r2SCAN+rVV10 run on TiN(111) surface with a full O monolayer at bulk-continuation N sites, one in three O present as O-H, reaction Ru(C6H6)(chd) → Ru(C6H6)* + chd (Ru(C6H6)(chd) = (benzene)(1,3-cyclohexadiene)ruthenium), 0.93 nm² of surface per supercell (remark: not checked against measurements) finished: reaction energy including product desorption, relative to the separated reactants = 1.44 eV
transition-state theory on r2SCAN+rVV10 run on amorphous HfO2 with 6.7 OH per nm², carrying the product of Ru(chd)(CO)3 → Ru(chd)(CO)2* + CO, reaction Ru(chd)(CO)2* + H2 → Ru(chd)(CO)(H2)* + CO, 1.19 nm² cell, gas at 10 Pa (remark: not checked against measurements; one patch of a glass that a learned potential made; with estimated vibrations) finished: base-10 logarithm of the per-site net rate in s⁻¹ at 150 °C, assuming no competing reactions = -14.5, base-10 logarithm of the per-site net rate in s⁻¹ at 250 °C, assuming no competing reactions = -11.1, base-10 logarithm of the per-site net rate in s⁻¹ at 350 °C, assuming no competing reactions = -8.8, base-10 logarithm of the per-site net rate in s⁻¹ at 450 °C, assuming no competing reactions = -7.1
transition-state theory on r2SCAN+rVV10 run on bare Ru(0001) slab, tricarbonyl(trimethylenemethane)ruthenium adsorbed on a full inhibitor layer of butyltrihydroxysilane (bound by Si(nBu)(OH)3 → SiC4H11O3* + ½ H2; 5.1 per nm²), cell footprint 1.57 nm², gas pressure set to 10 Pa (remark: not checked against measurements; with estimated vibrations) finished: log10 θ_eq of the intact molecule at 250 °C, neglecting reactions = -10.5
transition-state theory on optB88-vdW//r2SCAN+rVV10 run on noncrystalline SiO2 with a surface Si-CH3 concentration of 4.1 per nm², (1-ethyl-1,4-cyclohexadiene)(ethylbenzene)ruthenium adsorbed, 1.45 nm² of surface per supercell (remark: not checked against measurements; one patch of a glass that a learned potential made; the slab may have a lower form) finished: Arrhenius E_des for intact molecular desorption at 250 °C = 0.89 eV, base-10 logarithm of the rate constant for desorption of the intact molecule in s⁻¹ at 150 °C = 7.7, base-10 logarithm of the rate constant for desorption of the intact molecule in s⁻¹ at 250 °C = 9.7, base-10 logarithm of the rate constant for desorption of the intact molecule in s⁻¹ at 350 °C = 11.1, base-10 logarithm of the rate constant for desorption of the intact molecule in s⁻¹ at 450 °C = 12.1
transition-state theory on rev-vdW-DF2//r2SCAN+rVV10 (no better than guessing on published processes) run on O(0.5 ML, 3-fold hollow, 2×1)/W(110) versus a-SiO2 with 4.1 OH/nm², initial uptake of RuO4 with no inhibitor, P_prec = 10 Pa (remark: this method missed its lab check on sticking probabilities; first steps on ideal surfaces, not a film's selectivity; one patch of a glass that a learned potential made; the limits are for a further step that takes 1 s or no time; the slab has a lower form; this approach missed its lab check on selectivity; uptake on O-covered W may be too high) finished: lower limit of the decimal logarithm of the uptake rate on W covered with O relative to that on SiO2 at 150 °C = 12.2, lower limit of the decimal logarithm of the uptake rate on W covered with O relative to that on SiO2 at 250 °C = 10.7, lower limit of the decimal logarithm of the uptake rate on W covered with O relative to that on SiO2 at 350 °C = 9.6, upper bound of log₁₀(r_A/r_B) with A = O-covered W and B = SiO2 at 150 °C = 24.7, upper bound of log₁₀(r_A/r_B) with A = O-covered W and B = SiO2 at 250 °C = 23.1, upper bound of log₁₀(r_A/r_B) with A = O-covered W and B = SiO2 at 350 °C = 21.9
transition-state theory on optB88-vdW//r2SCAN+rVV10 run on disordered RuO2/Ru(0001) with 3.8 OH nm⁻², a stand-in for ruthenium's native oxide, reaction MoCl5 → MoCl4* + Cl* at a full inhibitor layer of 3-hexyne (bound by hexyne → C6H10*; 0.6 per nm²), cell footprint 1.57 nm², gas pressure set to 10 Pa (remark: not checked against measurements; from a constrained structure, not a true saddle; its electronic state is in doubt; one patch of a glass that a learned potential made; the product can fall back, so it assumes a further step that takes 1 s; with estimated vibrations) finished: base-10 logarithm of the per-site net rate in s⁻¹ at 250 °C, assuming no competing reactions = -0.1, base-10 logarithm of the per-site net rate in s⁻¹ at 400 °C, assuming no competing reactions = -0.8, base-10 logarithm of the per-site net rate in s⁻¹ at 550 °C, assuming no competing reactions = -3.2
transition-state theory on r2SCAN+rVV10 run on bare Cu(111) slab, reaction [C2F3O2]* + HfCl4 → Cl* + [C2F3O2]HfCl3* at a full inhibitor layer of CF3COOH (bound by CF3COOH → C2O2F3* + ½ H2; 6.1 per nm²), less one molecule per cell,, cell footprint 1.48 nm², gas pressure set to 10 Pa (remark: not checked against measurements; from a constrained structure, not a true saddle; the top may be a constrained point on the way into the layer; with estimated vibrations) finished: base-10 logarithm of the Arrhenius A factor for reaction from the adsorbed precursor state in s⁻¹ at 250 °C = 12.7, common logarithm of the forward reaction rate coefficient (per second, from the adsorbed state) at 250 °C = 9.1
HSE06-D3(BJ)//r2SCAN+rVV10 run on 4H-SiC(0001), with one OH on each top Si atom, reaction O-H* + Hf(MeCp)2Me(OMe) → O-Hf(MeCp)2(OMe)* + CH4 (Hf(MeCp)2Me(OMe) = methoxo(methyl)bis(methylcyclopentadienyl)hafnium), 0.98 nm² cell (remark: r2SCAN+rVV10 missed its lab check on barriers; on the hexagonally stacked one of this polytype's two terraces; the saddle may be that of another motion) finished: energy barrier with respect to the adsorbed state = 1.25 eV, E_TS − E(separated reactants) = 0.37 eV
r2SCAN+rVV10 run on a-WO3 with 4.1 OH/nm² (W native oxide model), reaction O-H* + HfCl4 → O-HfCl3* + HCl at a full inhibitor layer of butylphosphonic acid (bound by BuPO3H2 + OH* → PC4H10O3* + H2O; 1.4 per nm²), less one molecule per cell,, 1.46 nm² of surface per supercell (remark: not checked against measurements; one patch of a glass that a learned potential made) finished: E_TS − E(separated reactants) = -0.62 eV, energy barrier with respect to the adsorbed state = 0.55 eV, TS energy on the inhibited surface relative to that on the uninhibited surface, each at its best site = 0.21 eV, reaction energy from the separated reactants to the adsorbed products = -0.98 eV, reaction energy including product desorption, relative to the separated reactants = -0.91 eV
transition-state theory on r2SCAN+rVV10 run on bare W(110) slab, WCl5 adsorbed on a full inhibitor layer of butanethiol (bound by BuSH → C4H9S* + ½ H2; 6.1 per nm²), 1.48 nm² of surface per supercell (remark: not checked against measurements; the adsorbed precursor is ionized, so this holds only at about one per cell; with estimated vibrations) finished: Arrhenius E_des for intact molecular desorption at 400 °C = 1.03 eV, base-10 logarithm of the rate constant for desorption of the intact molecule in s⁻¹ at 250 °C = 7.0, base-10 logarithm of the rate constant for desorption of the intact molecule in s⁻¹ at 400 °C = 9.2, base-10 logarithm of the rate constant for desorption of the intact molecule in s⁻¹ at 550 °C = 10.6
transition-state theory on r2SCAN+rVV10 run on a-Ta2O5 (4.7 OH/nm²), reaction MoCl5 → MoCl4* + Cl* at a full inhibitor layer of trimethoxy(propyl)silane (bound by Si(nPr)(OMe)3 + H* → SiC5H13O2* + CH4O; 1.6 per nm²), cell footprint 1.27 nm², gas pressure set to 10 Pa (remark: not checked against measurements; from a constrained structure, not a true saddle; in the adsorbed product the ligand only bridges to the surface; no saddle was found; one patch of a glass that a learned potential made; the product can fall back, so it assumes a further step that takes 1 s; the slab has a lower form; with estimated vibrations) finished: base-10 logarithm of the per-site net rate in s⁻¹ at 250 °C, assuming no competing reactions = -3.0, base-10 logarithm of the per-site net rate in s⁻¹ at 400 °C, assuming no competing reactions = -5.4, base-10 logarithm of the per-site net rate in s⁻¹ at 550 °C, assuming no competing reactions = -6.8
transition-state theory on r2SCAN+rVV10 run on wurtzite CoO(0001) with 5.7 bridging OH per nm² (a model of cobalt's native oxide), reaction O-H* + Ru(EtCp)2 → O-Ru(EtCp)* + EtCpH (Ru(EtCp)2 = bis(ethylcyclopentadienyl)ruthenium) at a full inhibitor layer of (dimethylamino)trimethylsilane (bound by SiMe3(NMe2) + H* → SiC3H9* + C2H7N; 2.8 per nm²), 1.40 nm² cell, gas at 10 Pa (remark: not checked against measurements; from a constrained structure, not a true saddle; with estimated vibrations) finished: base-10 logarithm of the Arrhenius A factor for reaction from the adsorbed precursor state in s⁻¹ at 250 °C = 13.3, common logarithm of the forward reaction rate coefficient (per second, from the adsorbed state) at 250 °C = -39.4
ωB97M-V//r2SCAN+rVV10 run on amorphous Si3N4 film surface with NH2 and NH site densities of 4.3 and 4.3 nm⁻², respectively, tricarbonyl(trimethylenemethane)ruthenium adsorbed on a full inhibitor layer of 1,2-ethanedithiol (bound by ethanedithiol + NH2* → C2H5S2* + NH3; 3.4 per nm²), less one molecule per cell,, 1.16 nm² of surface per supercell (remark: not checked against measurements; one patch of a glass that a learned potential made; the reference layer relaxed to a lower form; the slab has a lower form) finished: adsorption energy of the intact molecule, negative when bound = -0.90 eV
transition-state theory on rev-vdW-DF2//r2SCAN+rVV10 run on H-terminated Si(100)-(2×1), one H per surface dimer atom, reaction Si-H* + Ru(tmm)(CO)3 → Si-Ru(CO)3(tmm·H)* (Ru(tmm)(CO)3 = tricarbonyl(trimethylenemethane)ruthenium), cell footprint 1.18 nm², gas pressure set to 10 Pa (remark: this method missed its lab check on sticking probabilities; from a constrained structure, not a true saddle; with estimated vibrations) finished: log10(k_rev/s⁻¹) at 250 °C = -8.7, log10 of the reactive uptake coefficient at 250 °C = -14.9
transition-state theory on r2SCAN+rVV10 run on a-Al2O3 (7.2 OH/nm²), H2O adsorbed on a full inhibitor layer of butylphosphonic acid (bound by BuPO3H2 + OH* → PC4H10O3* + H2O; 5.4 per nm²), 1.11 nm² of surface per supercell (remark: this method missed its lab check on layers' densities and losses; one patch of a glass that a learned potential made; the reference surface relaxed to a lower form; the slab has a lower form) finished: Arrhenius E_des for intact molecular desorption at 250 °C = 0.32 eV, base-10 logarithm of the rate constant for desorption of the intact molecule in s⁻¹ at 150 °C = 12.0, base-10 logarithm of the rate constant for desorption of the intact molecule in s⁻¹ at 250 °C = 12.7
transition-state theory on optB88-vdW//r2SCAN+rVV10 run on bare Co(0001) slab, reaction C4H10O3P* → C4H10O2P* + O* at a full inhibitor layer of butylphosphonic acid (bound by BuPO3H2 → PC4H10O3* + ½ H2; 5.4 per nm²), 1.47 nm² of surface per supercell (remark: r2SCAN+rVV10 missed its lab check on layers' densities and losses; with estimated vibrations) finished: Arrhenius activation energy E_a,f of the forward step, T = 250 °C = 1.53 eV, log10 of the forward rate constant in s⁻¹ at 250 °C = -1.4, log10(forward TOF / s⁻¹) at 250 °C, without the back reaction = -1.4